{"formula": "Mg(0001) substrate with a pseudomorphic Pb coating", "xc": "r2SCAN+rVV10", "remark": "this method missed its lab check on wetting", "formation energy per atom of monolayer 1 relative to the unstrained bulk metal (negative = wetting) [eV]": -0.03, "ΔE_f (ML 2) per atom vs. unstrained bulk metal [eV]": 0.28, "ΔE_f (ML 3) per atom vs. unstrained bulk metal [eV]": 0.13, "change in surface free energy from the first ML at 0 K, with the metal chemical potential set to the bulk metal [J/m²]": -0.06, "mean adatom binding energy in the first ML, gas-phase atom reference (positive = bound) [eV]": 3.13, "energy per atom to bury the first monolayer beneath the top substrate layer [eV]": 0.17}
{"formula": "W(110) substrate with a pseudomorphic Os coating", "xc": "RPBE", "remark": "the same calculation in r2SCAN+rVV10 missed its lab check on wetting", "formation energy per atom of monolayer 1 relative to the unstrained bulk metal (negative = wetting) [eV]": 0.06, "ΔE_f (ML 2) per atom vs. unstrained bulk metal [eV]": 0.59, "ΔE_f (ML 3) per atom vs. unstrained bulk metal [eV]": 0.41, "change in surface free energy from the first ML at 0 K, with the metal chemical potential set to the bulk metal [J/m²]": 0.14, "mean adatom binding energy in the first ML, gas-phase atom reference (positive = bound) [eV]": 7.53, "energy per atom to bury the first monolayer beneath the top substrate layer [eV]": 0.58}
{"formula": "pseudomorphic Nb on Ag(111)", "xc": "r2SCAN+rVV10", "remark": "this method missed its lab check on wetting", "formation energy per atom of monolayer 1 relative to the unstrained bulk metal (negative = wetting) [eV]": 1.17, "ΔE_f (ML 2) per atom vs. unstrained bulk metal [eV]": -0.07, "ΔE_f (ML 3) per atom vs. unstrained bulk metal [eV]": 0.13, "change in surface free energy from the first ML at 0 K, with the metal chemical potential set to the bulk metal [J/m²]": 2.61, "mean adatom binding energy in the first ML, gas-phase atom reference (positive = bound) [eV]": 5.59, "energy per atom to bury the first monolayer beneath the top substrate layer [eV]": -0.49}
{"formula": "pseudomorphic Ir on Ag(110)", "xc": "r2SCAN+rVV10", "remark": "this method missed its lab check on wetting", "formation energy per atom of monolayer 1 relative to the unstrained bulk metal (negative = wetting) [eV]": 2.39, "ΔE_f (ML 2) per atom vs. unstrained bulk metal [eV]": -0.48, "change in surface free energy from the first ML at 0 K, with the metal chemical potential set to the bulk metal [J/m²]": 3.26, "mean adatom binding energy in the first ML, gas-phase atom reference (positive = bound) [eV]": 5.19, "energy per atom to bury the first monolayer beneath the top substrate layer [eV]": -0.76}
{"formula": "pseudomorphically strained Ru thin film on face-centered cubic Co(100)", "xc": "RPBE", "remark": "the same calculation in r2SCAN+rVV10 missed its lab check on wetting", "formation energy per atom of monolayer 1 relative to the unstrained bulk metal (negative = wetting) [eV]": 0.49, "ΔE_f (ML 2) per atom vs. unstrained bulk metal [eV]": 0.52, "ΔE_f (ML 3) per atom vs. unstrained bulk metal [eV]": 0.39, "change in surface free energy from the first ML at 0 K, with the metal chemical potential set to the bulk metal [J/m²]": 1.25, "mean adatom binding energy in the first ML, gas-phase atom reference (positive = bound) [eV]": 5.48, "energy per atom to bury the first monolayer beneath the top substrate layer [eV]": 0.13}
{"formula": "pseudomorphic Al on monolayer WSe2", "xc": "r2SCAN+rVV10", "remark": "this method missed its lab check on wetting", "formation energy per atom of monolayer 1 relative to the unstrained bulk metal (negative = wetting) [eV]": 1.38, "ΔE_f (ML 2) per atom vs. unstrained bulk metal [eV]": 0.39, "ΔE_f (ML 3) per atom vs. unstrained bulk metal [eV]": 0.26, "change in surface free energy from the first ML at 0 K, with the metal chemical potential set to the bulk metal [J/m²]": 2.34, "mean adatom binding energy in the first ML, gas-phase atom reference (positive = bound) [eV]": 2.36}
{"formula": "Zn(0001) substrate with a pseudomorphic Fe coating", "xc": "RPBE", "remark": "the same calculation in r2SCAN+rVV10 missed its lab check on wetting", "formation energy per atom of monolayer 1 relative to the unstrained bulk metal (negative = wetting) [eV]": 0.94, "ΔE_f (ML 2) per atom vs. unstrained bulk metal [eV]": -0.02, "ΔE_f (ML 3) per atom vs. unstrained bulk metal [eV]": 0.12, "change in surface free energy from the first ML at 0 K, with the metal chemical potential set to the bulk metal [J/m²]": 2.43, "mean adatom binding energy in the first ML, gas-phase atom reference (positive = bound) [eV]": 3.33, "energy per atom to bury the first monolayer beneath the top substrate layer [eV]": -0.63}
{"formula": "pseudomorphic Mo film on the bare TiC(100) surface", "xc": "rev-vdW-DF2", "remark": "the same calculation in r2SCAN+rVV10 missed its lab check on wetting", "formation energy per atom of monolayer 1 relative to the unstrained bulk metal (negative = wetting) [eV]": 1.18, "ΔE_f (ML 2) per atom vs. unstrained bulk metal [eV]": -0.12, "ΔE_f (ML 3) per atom vs. unstrained bulk metal [eV]": 0.28, "change in surface free energy from the first ML at 0 K, with the metal chemical potential set to the bulk metal [J/m²]": 2.03, "mean adatom binding energy in the first ML, gas-phase atom reference (positive = bound) [eV]": 5.58}
{"formula": "Ta(110) substrate with a pseudomorphic Re coating", "xc": "r2SCAN+rVV10", "remark": "this method missed its lab check on wetting", "formation energy per atom of monolayer 1 relative to the unstrained bulk metal (negative = wetting) [eV]": 0.06, "ΔE_f (ML 2) per atom vs. unstrained bulk metal [eV]": 0.65, "ΔE_f (ML 3) per atom vs. unstrained bulk metal [eV]": 0.12, "change in surface free energy from the first ML at 0 K, with the metal chemical potential set to the bulk metal [J/m²]": 0.12, "mean adatom binding energy in the first ML, gas-phase atom reference (positive = bound) [eV]": 7.90, "energy per atom to bury the first monolayer beneath the top substrate layer [eV]": -0.45}
{"formula": "pseudomorphic Co on bare TiC(100)", "xc": "RPBE", "remark": "the same calculation in r2SCAN+rVV10 missed its lab check on wetting", "formation energy per atom of monolayer 1 relative to the unstrained bulk metal (negative = wetting) [eV]": 1.17, "ΔE_f (ML 2) per atom vs. unstrained bulk metal [eV]": -0.48, "ΔE_f (ML 3) per atom vs. unstrained bulk metal [eV]": 0.28, "change in surface free energy from the first ML at 0 K, with the metal chemical potential set to the bulk metal [J/m²]": 2.00, "mean adatom binding energy in the first ML, gas-phase atom reference (positive = bound) [eV]": 3.18}
{"formula": "pseudomorphic Ta on bare cubic TaN(100)", "xc": "PBEsol", "remark": "the same calculation in r2SCAN+rVV10 missed its lab check on wetting; depends on the slab's thickness, as the crystal is unstable; a soft, vacancy-free slab, unlike the real crystal; the slab's layers can slide, which moves energies by 0.2 eV", "formation energy per atom of monolayer 1 relative to the unstrained bulk metal (negative = wetting) [eV]": 0.68, "ΔE_f (ML 2) per atom vs. unstrained bulk metal [eV]": -0.10, "change in surface free energy from the first ML at 0 K, with the metal chemical potential set to the bulk metal [J/m²]": 1.14, "mean adatom binding energy in the first ML, gas-phase atom reference (positive = bound) [eV]": 8.25}
{"formula": "pseudomorphic V on Ti(0001)", "xc": "r2SCAN+rVV10", "remark": "this method missed its lab check on wetting; the slab's magnetism may be an artefact", "formation energy per atom of monolayer 1 relative to the unstrained bulk metal (negative = wetting) [eV]": 0.33, "ΔE_f (ML 2) per atom vs. unstrained bulk metal [eV]": 0.14, "ΔE_f (ML 3) per atom vs. unstrained bulk metal [eV]": 0.24, "change in surface free energy from the first ML at 0 K, with the metal chemical potential set to the bulk metal [J/m²]": 0.72, "mean adatom binding energy in the first ML, gas-phase atom reference (positive = bound) [eV]": 4.58, "energy per atom to bury the first monolayer beneath the top substrate layer [eV]": -0.01}
{"formula": "pseudomorphic Cu on Ir(100)", "xc": "PBEsol", "remark": "the same calculation in r2SCAN+rVV10 missed its lab check on wetting", "formation energy per atom of monolayer 1 relative to the unstrained bulk metal (negative = wetting) [eV]": -0.53, "ΔE_f (ML 2) per atom vs. unstrained bulk metal [eV]": 0.07, "ΔE_f (ML 3) per atom vs. unstrained bulk metal [eV]": 0.00, "change in surface free energy from the first ML at 0 K, with the metal chemical potential set to the bulk metal [J/m²]": -1.15, "mean adatom binding energy in the first ML, gas-phase atom reference (positive = bound) [eV]": 4.60, "energy per atom to bury the first monolayer beneath the top substrate layer [eV]": 1.14}
{"formula": "pseudomorphic Mo film on the bare TaC(100) surface", "xc": "rev-vdW-DF2", "remark": "the same calculation in r2SCAN+rVV10 missed its lab check on wetting", "formation energy per atom of monolayer 1 relative to the unstrained bulk metal (negative = wetting) [eV]": 1.30, "ΔE_f (ML 2) per atom vs. unstrained bulk metal [eV]": -0.42, "ΔE_f (ML 3) per atom vs. unstrained bulk metal [eV]": 0.22, "change in surface free energy from the first ML at 0 K, with the metal chemical potential set to the bulk metal [J/m²]": 2.10, "mean adatom binding energy in the first ML, gas-phase atom reference (positive = bound) [eV]": 5.46}
{"formula": "Re(0001) substrate with a pseudomorphic Rh coating", "xc": "RPBE", "remark": "the same calculation in r2SCAN+rVV10 missed its lab check on wetting", "formation energy per atom of monolayer 1 relative to the unstrained bulk metal (negative = wetting) [eV]": -0.64, "ΔE_f (ML 2) per atom vs. unstrained bulk metal [eV]": 0.22, "ΔE_f (ML 3) per atom vs. unstrained bulk metal [eV]": -0.02, "change in surface free energy from the first ML at 0 K, with the metal chemical potential set to the bulk metal [J/m²]": -1.54, "mean adatom binding energy in the first ML, gas-phase atom reference (positive = bound) [eV]": 5.63, "energy per atom to bury the first monolayer beneath the top substrate layer [eV]": 0.62}
{"formula": "pseudomorphic Ta/WC(0001) with a clean, W-terminated substrate", "xc": "PBEsol", "remark": "the same calculation in r2SCAN+rVV10 missed its lab check on wetting", "formation energy per atom of monolayer 1 relative to the unstrained bulk metal (negative = wetting) [eV]": -0.06, "ΔE_f (ML 2) per atom vs. unstrained bulk metal [eV]": 0.05, "ΔE_f (ML 3) per atom vs. unstrained bulk metal [eV]": 0.11, "change in surface free energy from the first ML at 0 K, with the metal chemical potential set to the bulk metal [J/m²]": -0.14, "mean adatom binding energy in the first ML, gas-phase atom reference (positive = bound) [eV]": 8.99}